DFT results

r2SCAN+rVV10 on rescaled r2SCAN geometries gives a nitrogen interstitial in Hf in P6₃/mmc, no. 194 (most stable site, N next to 6 Hf, N taken from NH3 with release of H2) (remark: the same calculation in r2SCAN missed its lab check on heats of solution) a solution energy E_sol excluding zero-point energy of -3.46 eV and an impurity solution energy after r2SCAN zero-point correction of -3.89 eV.

GGA-PBEsol gives N at the Σ9 (221)[1-10] symmetric tilt grain boundary in bcc Mo (one solute atom per 0.89 nm²) (remark: only its sign in r2SCAN was checked against measurements) a change in ideal work of separation per segregant atom, Rice-Wang thermodynamic model, segregant at its most favourable site on either fracture surface (negative if embrittling) of 0.09 eV.

r2SCAN+rVV10 predicts that HfCp2Me2 adsorbed on bare W(110) (coverage 0.88 per nm², intact) (remark: partly dissociated, with a bond stretched by over 18%; at best metastable, as a reacted form is lower in r2SCAN+rVV10) has a minimum Hf-W distance between adsorbate Hf and surface W of 2.72 Å, a minimum C-W distance between adsorbate C and surface W of 2.23 Å, a minimum H-W distance between adsorbate H and surface W of 1.99 Å, a largest change in Hf-C bond length on adsorption of 1.777 Å, a largest Δd(C-C) on adsorption of 0.112 Å and a largest change in C-H bond length on adsorption of 0.065 Å.

scalar-relativistic r2SCAN gives a pair of neutral Tc and Cd atoms in vacuum (lowest electronic state found, the interaction energy over the bare nuclei's repulsion) (remark: not checked against measurements) a screening function φ(0.8 Å) of 0.0155, a screening function φ(0.9 Å) of 0.0105 and a screening function φ(1 Å) of 0.00736.

r2SCAN + harmonic transition-state theory gives a Si dangling bond (backed by three Si, a centre of the Pb family) near the interface of Si2N2O on Si(001) (0.8 Å into the Si from interface 1, total charge +1, reaction: Si-H + H on an anion → bare Si + H2) (remark: one path at one site in one model; only H's modes are counted; no tunnelling; the same calculation in HSE06 missed its lab check) a H/D KIE for the forward step at 125 °C of 3.9, a H/D KIE for the forward step at 400 °C of 2.4, a factor by which the reverse reaction is faster with hydrogen than with deuterium at 125 °C of 2.2 and a factor by which the reverse reaction is faster with hydrogen than with deuterium at 400 °C of 2.1.

r²SCAN predicts that the C_i-O_Ir defect pair (O off-center) in Ir in Fm3̄m, no. 225 (108-site supercell, 5.16 Å apart, sharing no host neighbours, C beside 6 Ir, O beside 3 Ir) has a V_rel(pair) − ΣV_rel(isolated defects) of -0.2 Å3, a maximum displacement d_max of the host atoms of 0.20 Å, a Bader charge on C of -0.60 e, a d_min(C-Ir) of 2.03 Å, a Bader charge on O of -0.79 e and a d_min(O-Ir) of 2.00 Å.

HSE06 on r2SCAN geometries gives an O atom (bonded to 2 In and 1 Ga; 3.12 Å from the defect) at an O vacancy holding one H (charge -1; as H on metal; the missing O was bonded to 3 In; nearest metals In at 1.5 Å, In at 2.2 Å, Ga at 2.5 Å, In at 2.7 Å and In at 3.5 Å) in amorphous multicomponent oxide with In, Ga and Zn cations in a mole ratio of 3:1:2 (remark: such values missed their lab check; a learned potential made the glass; it may ionize in a larger cell; metals trap two of the electrons, and in HSE06 such forms are almost never as stable as charge +1; includes a lasting rearrangement of the glass) a ¹⁷O NMR quadrupolar coupling parameter C_Q of 6.20 MHz.

r²SCAN gives a silicon-on-nitrogen antisite complexed with a nitrogen vacancy in beta-Si₃N₄ in P6₃/m, no. 176 (on the N site with 3 Si neighbours at a mean 1.73 Å and the N site with 3 Si neighbours at a mean 1.74 Å, net spin 1 μB at charge +1 and 0 μB at charge 0, in a metastable form at charge +1) (remark: such values missed their lab check) an E(q = +1, R_eq of q = 0) − E(q = +1, R_eq of q = +1) of 0.73 eV, a Huang–Rhys factor in charge state +1, starting from the geometry of charge state 0 of 14, an effective phonon energy at charge +1, +1/0 configuration coordinate of 42 meV, an E(q = 0, R_eq of q = +1) − E(q = 0, R_eq of q = 0) of 0.90 eV, a Huang–Rhys factor in charge state 0, starting from the geometry of charge state +1 of 16 and an effective phonon energy at charge 0, +1/0 configuration coordinate of 48 meV.